Calculated properties

N_O + H near the a-Al$_2$O$_3$/bixbyite-In$_2$O$_3$(001) interface, 2.5 Å into the bixbyite In2O3 from interface 1
functional: HISS
remark: one site in one model; shallow levels aren't counted; the passivant doesn't stay bonded at the defect; includes a wider rearrangement of the stack; a more oxidized form may be more stable; its depth differs with its charge
charge state of lowest formation energy with E$_F$ at the VBM of In$_2$O$_3$ in the bixbyite structure: 6 e